DFT results

Within r2SCAN, TaNb₂ (Cmmm, no. 65) is found to have a Fermi-level DOS including spin-orbit effects of 1.36 per eV per atom and a cohesive energy per atom with spin-orbit coupling (SOC) of 6.74 eV per atom. Within r2SCAN+rVV10, AcCCl (C2/m) is found to have a Fermi-level DOS including spin-orbit effects of 0.36 per eV per atom. Y7Ir2S2 (Imm2) was studied in r2SCAN, where its Fermi-level DOS including spin-orbit effects equals 0.51 per eV per atom and its cohesive energy per atom with spin-orbit coupling (SOC) equals 5.49 eV per atom. Co₂Ir (Cmcm, no. 63) was studied in r2SCAN, where its Fermi-level DOS including spin-orbit effects equals 0.87 per eV per atom and its cohesive energy per atom with spin-orbit coupling (SOC) equals 5.18 eV per atom. Within r2SCAN+rVV10, Ba₆Te₃SeBr₂ (C2/m, no. 12) is found to have a Fermi-level DOS including spin-orbit effects of 0.35 per eV per atom. Within r2SCAN, CrRh₁₂Pt₃ (P4/mmm, no. 123) is found to have a Fermi-level DOS including spin-orbit effects of 1.18 per eV per atom and a cohesive energy per atom with spin-orbit coupling (SOC) of 5.19 eV per atom. Y₂HfPt₄Ga₃ (P-4m2, no. 115) was studied in r2SCAN, where its Fermi-level DOS including spin-orbit effects equals 0.58 per eV per atom. Within r2SCAN, HfCr₃Ge₂ (P6₃/mmc, no. 194) is found to have a Fermi-level DOS including spin-orbit effects of 0.41 per eV per atom. Mg4Pt5Ga (P4/mmm) was studied in r2SCAN, where its Fermi-level DOS including spin-orbit effects equals 0.27 per eV per atom. Zr₃IrAu₂Zn₃ (P-62m, no. 189) was studied in r2SCAN, where its Fermi-level DOS including spin-orbit effects equals 0.47 per eV per atom. Zr3RhPt2Zn3 (P-62m) was studied in r2SCAN, where its Fermi-level DOS including spin-orbit effects equals 0.60 per eV per atom and its cohesive energy per atom with spin-orbit coupling (SOC) equals 4.90 eV per atom. Within r2SCAN, Li₄Y₅Tl₄ (I4/m, no. 87) is found to have a Fermi-level DOS including spin-orbit effects of 0.36 per eV per atom. Within r2SCAN, VPd₁₂Te₃ (P4/mmm, no. 123) is found to have a Fermi-level DOS including spin-orbit effects of 0.93 per eV per atom. Y₅PtCu₂ (I4/mcm, no. 140) was studied in r2SCAN, where its Fermi-level DOS including spin-orbit effects equals 0.96 per eV per atom and its cohesive energy per atom with spin-orbit coupling (SOC) equals 4.62 eV per atom. Within r2SCAN, HfPtGa6 (R-3m) is found to have a Fermi-level DOS including spin-orbit effects of 0.28 per eV per atom. Within r2SCAN+rVV10, BaAgAuSb₂ (I-4m2, no. 119) is found to have a Fermi-level DOS including spin-orbit effects of 0.24 per eV per atom. Sc6BiP4 (Cmcm) was studied in r2SCAN, where its Fermi-level DOS including spin-orbit effects equals 0.35 per eV per atom. Ca4AgAuN (Cmcm) was studied in r2SCAN, where its Fermi-level DOS including spin-orbit effects equals 0.31 per eV per atom. Ba₂Au₄Ge₃As (P-4m2, no. 115) was studied in r2SCAN, where its Fermi-level DOS including spin-orbit effects equals 0.45 per eV per atom. Within r2SCAN, Zr₃NiIr₂Zn₂Al (Amm2, no. 38) is found to have a Fermi-level DOS including spin-orbit effects of 0.71 per eV per atom and a cohesive energy per atom with spin-orbit coupling (SOC) of 5.25 eV per atom. HfPd₅Au₆ (Immm, no. 71) was studied in r2SCAN, where its Fermi-level DOS including spin-orbit effects equals 0.39 per eV per atom. La₂IrGa₈ (P4/mmm, no. 123) was studied in r2SCAN, where its Fermi-level DOS including spin-orbit effects equals 0.34 per eV per atom. PdPt₆Ge (Fmmm, no. 69) was studied in r2SCAN, where its Fermi-level DOS including spin-orbit effects equals 1.09 per eV per atom. Ba₂In₂Sn₇ (C2/m, no. 12) was studied in r2SCAN, where its Fermi-level DOS including spin-orbit effects equals 0.37 per eV per atom.